Computed values

IrZn7 in Fm-3m
functional: r2SCAN
electron occupation of the 5d subshell per iridium atom: 8.6
occupied Ir 5d band center relative to the Fermi level: -2.87 eV
electron occupation of the 3d subshell per zinc atom: 10
occupied Zn 3d band center relative to the Fermi level: -7.96 eV